{"formula": "IrSi", "sg": "Pnma, No. 62", "case": "vacancy-assisted Mn migration, replacing iridium, paired with an iridium vacancy, b the shortest and c the longest axis", "xc": "RPBE on r2SCAN geometries", "remark": "not checked against measurements", "solute-vacancy binding energy (positive if they attract) [eV]": 0.01}
{"formula": "wurtzite AlN", "case": "Mg_Al–Hᵢ, spin magnetic moments of 0 and 1 μB in charge states 0 and -1, respectively, metastable in charge state -1", "xc": "r2SCAN", "remark": "one charge is never the lowest (negative U); such energies were too low in their lab check", "vertical photoionization energy (electron release from charge -1) [eV]": 4.02, "vertical emission energy if radiative (hole capture at charge -1) [eV]": 0.89}